tetragonal Ba2ZrSnO6 (P4/mmm) / MACE-MPA-0 (machine-learned potential) (remark: without LO-TO splitting) / highest Γ-point phonon frequency 662 1/cm